DFT results

Task: estimate the HSE result for a C vacancy adjacent to a substitutional vanadium impurity at the Si site in 4H-carborundum (4H polytype, charge +2, spin 1/2, on the hexagonal site of C and the quasi-cubic site of Si, about Cs symmetry, nucleus: V with 3 C at 1.93 to 2.06 Å, part of the defect and with the most spin) (remark: transition-metal guests' couplings missed their lab check; the orbital term is left out, and may be large).
Answer: principal ⁵¹V hyperfine coupling constant of smallest magnitude -46.0 MHz, A(⁵¹V) principal value (second largest in magnitude) 82.5 MHz, principal ⁵¹V hyperfine coupling constant of largest magnitude -229 MHz and isotropic hyperfine coupling of vanadium-51 due to core polarisation -252 MHz